Computed values

At the r2SCAN+D3(BJ) level, Ti6Al3CN2 [#12] shows a DOS within ~0.4 eV of E_F of 0.441 states/eV per atom. According to HISS, ScRh3B2 [#191] has a DOS within ~0.4 eV of E_F of 0.262 states/eV per atom. At the vdW-DF3-opt2 level, K2N2Cl [#12] shows a DOS within ~0.4 eV of E_F of 0.482 states/eV per atom. At the HISS level, PtSn [P213] shows a DOS within ~0.4 eV of E_F of 0.281 states/eV per atom. According to rev-vdW-DF2, niobium monoboride [#11] has a DOS within ~0.4 eV of E_F of 0.246 states/eV per atom. At the DFT (LDA) level, Ta5NbC3 [#8] shows a DOS within ~0.4 eV of E_F of 0.412 states/eV per atom. At the AM05 level, Sc4TiVPd6 [#12] shows a DOS within ~0.4 eV of E_F of 0.955 states/eV per atom, a spin polarization around the Fermi energy of 12.65 % and a largest local spin magnetic moment μ_spin of 2.302 μ_B. At the DFT-PBEsol level, WAl [Fd-3m] shows a DOS within ~0.4 eV of E_F of 0.338 states/eV per atom, a polarization-averaged intraband plasma energy of 3.131 eV, a product of resistivity and electron mean free path, averaged over directions of 27.17 10⁻¹⁶ Ω m² and a relative total energy (P4/nmm phase taken as zero) of 67.80 meV per atom. At the HISS level, CrFePd8Au2 [#69] (remark: not the ground state) shows a DOS within ~0.4 eV of E_F of 0.330 states/eV per atom, a spin polarization around the Fermi energy of -7.19 %, a largest local spin magnetic moment μ_spin of 3.726 μ_B and a ΔH_mix relative to FePd4Au (Pmmm) and CrPd4Au (Pmmm) of 0.524 meV per atom. At the OFR2 level, Ba2MgCdGa6 [#21] shows a DOS within ~0.4 eV of E_F of 0.336 states/eV per atom. According to hybrid DFT (HSE06), Sc2TiPd3 [#10] has a DOS within ~0.4 eV of E_F of 0.561 states/eV per atom. At the DFT-PBEsol level, LaYNi8Ge2 [#71] shows a DOS within ~0.4 eV of E_F of 0.660 states/eV per atom, a shear modulus (VRH average) of 65.66 GPa, an aggregate Young's modulus Y (VRH) of 172.8 GPa, a maximum zone-centre phonon frequency ω_max of the modelled cell of 305.6 cm⁻¹, a ΔH_mix relative to LaNi4Ge (Cmmm) and YNi4Ge (Cmmm) of 0.393 meV per atom and a Poisson's ratio (Voigt–Reuss–Hill average) of 0.316. At the hybrid DFT (HSE06) level, In2Al4N5P [P3m1] shows a DOS within ~0.4 eV of E_F of 0.032 states/eV per atom, a shear modulus (VRH average) of 66.92 GPa, an aggregate Young's modulus Y (VRH) of 175.3 GPa, an elastic constant C11 of 243.3 GPa, an elastic constant C12 of 99.95 GPa and an elastic constant C13 of 101.0 GPa. According to r2SCAN+SOC, W2Ti2S7Se [#156] (ε_biax = -1.5% in the (0001) plane) has a DOS within ~0.4 eV of E_F of 0.240 states/eV per atom. At the DFT-PBEsol level, ZrVN2 [#174] shows a DOS within ~0.4 eV of E_F of 0.466 states/eV per atom, a shear modulus (VRH average) of 125.1 GPa, an aggregate Young's modulus Y (VRH) of 322.6 GPa, an elastic constant C11 of 418.6 GPa, an elastic constant C12 of 203.7 GPa and an elastic constant C13 of 134.5 GPa. According to DFT-PBEsol, Fe3Pt6Mn2Ni [C2/m] (remark: not the ground state) has a DOS within ~0.4 eV of E_F of 0.935 states/eV per atom, a spin polarization around the Fermi energy of -16.91 %, a shear modulus (VRH average) of 93.88 GPa, an aggregate Young's modulus Y (VRH) of 245.6 GPa, a maximum zone-centre phonon frequency ω_max of the modelled cell of 252.7 cm⁻¹ and a largest local spin magnetic moment μ_spin of 3.468 μ_B. At the DFT-PBEsol level, Co2PdAl3 [#164] shows a DOS within ~0.4 eV of E_F of 0.513 states/eV per atom, a spin polarization around the Fermi energy of 3.40 %, a shear modulus (VRH average) of 87.39 GPa, an aggregate Young's modulus Y (VRH) of 225.4 GPa, a maximum zone-centre phonon frequency ω_max of the modelled cell of 360.3 cm⁻¹ and a largest local spin magnetic moment μ_spin of 0.528 μ_B. According to MS-B86bl, AuCu3 [#166] has a DOS within ~0.4 eV of E_F of 0.267 states/eV per atom. At the DFT-PBEsol level, Zr2ZnAl3 [#194] shows a DOS within ~0.4 eV of E_F of 0.563 states/eV per atom. At the r2SCAN+D3(BJ) level, Nb2SO3 [#6] shows a DOS within ~0.4 eV of E_F of 0.367 states/eV per atom and a maximum zone-centre phonon frequency ω_max of the modelled cell of 691.9 cm⁻¹. At the optB88-vdW level, Hf3TaS6Se2 [#12] shows a DOS within ~0.4 eV of E_F of 0.348 states/eV per atom. At the hybrid DFT (HSE06) level, InPbTe [#12] shows a DOS within ~0.4 eV of E_F of 0.147 states/eV per atom. At the DFT-PBEsol level, Ca8LiPd3 [P422] shows a DOS within ~0.4 eV of E_F of 0.707 states/eV per atom, a shear modulus (VRH average) of 14.26 GPa, an aggregate Young's modulus Y (VRH) of 37.47 GPa, an elastic constant C11 of 58.80 GPa, an elastic constant C12 of 23.30 GPa and an elastic constant C13 of 21.99 GPa. At the rVV10 level, Ta2NbVS8 [#25] shows a DOS within ~0.4 eV of E_F of 0.538 states/eV per atom, a shear modulus (VRH average) of 24.99 GPa, an aggregate Young's modulus Y (VRH) of 64.58 GPa, a largest local spin magnetic moment μ_spin of 1.113 μ_B and a Poisson's ratio (Voigt–Reuss–Hill average) of 0.292. According to OFR2, V3Ta2TiC6 [P4mm] has a DOS within ~0.4 eV of E_F of 0.486 states/eV per atom. According to hybrid DFT (HSE06), SrCaY4Ag4Au2 [#44] has a DOS within ~0.4 eV of E_F of 0.561 states/eV per atom. According to r2SCAN+D3(BJ)-ATM, CaRhN [#123] has a DOS within ~0.4 eV of E_F of 0.437 states/eV per atom. Experiment gives FePd3 (Cu3Au type, Pm-3m) an ordered moment of 3.1 μB (for Fe, atomically ordered, neutron diffraction). According to PBEsol+SOC, FePd3 [R-3m] has a DOS within ~0.4 eV of E_F of 1.074 states/eV per atom, a largest local spin magnetic moment μ_spin of 3.254 μ_B and a largest single-atom μ_orb (magnitude) of 0.076 μ_B. According to WC, BaYLiAg [#139] has a DOS within ~0.4 eV of E_F of 1.004 states/eV per atom. At the AM05 level, WV2 [I41/amd] shows a DOS within ~0.4 eV of E_F of 0.655 states/eV per atom. According to DFT-PBEsol, Li2HfZnIn2 [#107] has a DOS within ~0.4 eV of E_F of 0.360 states/eV per atom, a shear modulus (VRH average) of 38.55 GPa, an aggregate Young's modulus Y (VRH) of 94.16 GPa, a maximum zone-centre phonon frequency ω_max of the modelled cell of 383.9 cm⁻¹, a ΔH_mix relative to Li2HfZn3 (P4/mmm) and Li2HfIn3 (P4/mmm) of -4.507 meV per atom and a Poisson's ratio (Voigt–Reuss–Hill average) of 0.221. At the DFT-PBEsol level, Sn2Ge4Si3C3 [P1] (remark: doubtful: it relaxed to a cell whose proportions differ from the given one's by over 8%) shows a DOS within ~0.4 eV of E_F of 0.164 states/eV per atom, a shear modulus (VRH average) of 48.05 GPa, an aggregate Young's modulus Y (VRH) of 122.3 GPa, a maximum zone-centre phonon frequency ω_max of the modelled cell of 601.0 cm⁻¹, a ΔH_mix relative to Ge2SiC (R3m) and Sn2SiC (R3m) of 17.22 meV per atom and a Poisson's ratio (Voigt–Reuss–Hill average) of 0.273.